Simulation summary

compound, symmetry, functional, bulk modulus B0 [GPa]
La2PtPd, R-3m, PET-MAD-S 1.6 (machine-learned potential), 64
Co3Pd2, P63/mmc, DFT-PBEsol, 218